{"formula": "H2O* on Mo(110) at an acac precoverage of 2.3 nm⁻²", "case": "1.75 nm² cell, acac: acetylacetonate", "xc": "optB88-vdW//rev-vdW-DF2", "remark": "the same calculation in rev-vdW-DF2 missed its lab check on clean surfaces; the layer has a lower arrangement that the search missed; the clean surface's cell may differ in width", "adsorption energy penalty vs. the clean surface (positive = weaker binding) [eV]": -0.15}
{"formula": "CH2 on the dmpd-covered Ru(0001) surface (1.3 dmpd nm⁻²)", "case": "1.59 nm² cell, dmpd: 2,4-dimethylpentadienyl", "xc": "r2SCAN+rVV10//rev-vdW-DF2", "remark": "the same calculation in rev-vdW-DF2 missed its lab check on clean surfaces; the clean surface's cell may differ in width", "adsorption energy penalty vs. the clean surface (positive = weaker binding) [eV]": 0.06}